DFT results

formula	space group	system	functional	remark	result
Ti3Nb2Ru5	P2/m	(110) surface, 8.4 Å film	HISS	doubtful: it includes the strain energy of another functional's geometry	surface energy per unit area 3.03 J m-2
orthorhombic LaInO3	Pnma	Se substituting for O (4-fold site), 1 in 24	HSE06 hybrid DFT	-	theoretical largest spacing between adjacent energy levels near the Fermi level 3.691 eV; theoretical highest occupied to lowest unoccupied eigenvalue gap 3.691 eV
HgLiRbKF6	F-43m	-	SevenNet-0 (machine-learned potential)	-	K_0 35 GPa
Al2Fe3Si	P63/mmc	-	DFT-LDA	-	net spin moment 0.68 μ_B/atom